Computed values

[PET-OMAD-S+D3(BJ) (machine-learned potential)] Al2SSe2 (Imm2): formation energy = -0.86 eV per atom
[PBEsol] Au₃CsRb₂Sb₂ (No. 166): mean electron effective mass = 0.26 electron masses
[SevenNet-0 (machine-learned potential)] AsO₆PbV (No. 149), (112̄0)-oriented surface, d_slab = 7.5 Å: surface energy = 0.46 J/m²
[HSE06] AsH₂MnO₅ (No. 15), neutral point defect Liᵢ, relative to the pure elements, supercell of 36 atoms (remark: not the ground state; doubtful: it includes the strain energy of another functional's geometry): formation energy = -2.06 eV
[HSEsol] La2InGe (Amm2), (010) surface, 9.2 Å film: calculated band gap = 0.00 eV
[r2SCAN] LaPt₂Zn₄ (No. 136), (001)-oriented surface, d_slab = 10.5 Å: surface energy = 1.33 J/m²
[r2SCAN] Al₃Ca₂Rh (No. 166), neutral point defect V(Al), relative to the pure elements, supercell of 24 atoms: formation energy = 1.73 eV
[LDA] BaBi₂Li₄ (No. 166), (112̄0)-oriented surface, d_slab = 12.1 Å (remark: doubtful: it includes the strain energy of another functional's geometry): surface energy = 0.72 J/m²
[r2SCAN] CuInNi₄ (No. 216), neutral point defect Nᵢ, calculated in a cell of 24 atoms (remark: not the ground state; doubtful): largest shift of a host atom = 0.750 Å
[PBEsol] AlCuTe₂, neutral point defect V(Te) (site 1 of 2) in a sheet, calculated in a cell of 36 atoms: calculated widest gap near the Fermi level = 0.985 eV, calculated gap between filled and empty levels = 0.985 eV
[HSE06] GaO₅SrTa (No. 15), (110)-oriented surface, d_slab = 10.4 Å: electron affinity = 1.56 eV
[PBEsol] C₅HfTa₄ (No. 87), (110)-oriented surface, d_slab = 10.0 Å: work function = 3.90 eV
[r²SCAN+D3(BJ)+SOC] Sr3LaPt8 (Cm), neutral La-on-Sr antisite (next to 1 La, 12 Pt and 3 Sr), 36-atom cell: density of states within about 0.4 eV of the Fermi level = 0.570 states/eV per atom
[r2SCAN] Ba2O (P4/nmm), (100) surface, 10.1 Å film: work function = 2.13 eV
[r2SCAN] GeNi₅Si (No. 123), point defect Zn(Ge), 1 out of 4: lattice constant a = 3.626 Å, lattice constant c = 6.111 Å, mean distance from the doped site to its 12 nearest neighbours = 2.522 Å, change in volume per atom = 0.044 %
[PBEsol] AgInTi (No. 12), (001)-oriented surface, d_slab = 9.6 Å (remark: doubtful: a label or description may not fit the structure that was computed): work function = 4.41 eV